Formula & Symmetry & Theory & Remark & Result \\
\hline
TiAlC2 & P4/mmm & DFT-HSE06 & doubtful: it includes the strain energy of another functional's geometry & heat of formation -0.10 eV/atom \\
BiSr$_2$H$_2$ & I4/mmm, no. 139 & SevenNet-0 (machine-learned potential) & doubtful: it relaxed to a cell whose proportions differ from the given one's by over 8%; without LO-TO splitting & top zone-centre optical mode 953 cm^-1 \\
TlAlK$_2$I$_6$ & R3, no. 146 & DFT-PBEsol & without LO-TO splitting & top zone-centre optical mode 224 cm^-1 \\
InSc$_4$C$_2$S & P$\bar{6}$m2, no. 187 & DFT-HSE06 & - & calculated energy band gap 0.00 eV \\
WGa$_2$Ba$_3$O$_9$ & P$\bar{3}$m1, no. 164 & PET-OMat-S+D3(BJ) (machine-learned potential) & - & bulk modulus K 134 GPa \\
BiInSb2S6 & Cm & PET-OMat-S+D3(BJ) (machine-learned potential) & - & cell volume per atom 23.9 Å³/atom \\
In$_4$GaP$_4$Bi & Imm2, no. 44 & SOGGA & - & heat of formation -0.08 eV/atom \\
Al$_3$Ta$_4$ & P6/mmm, no. 191 & PET-MAD-S 1.6 (machine-learned potential) & - & shear modulus (VRH average) 113.5 GPa; E$_{VRH}$ 280.0 GPa; stiffness matrix element C11 338.5 GPa; stiffness matrix element C12 123.8 GPa; stiffness matrix element C13 60.10 GPa; stiffness matrix element C33 408.1 GPa \\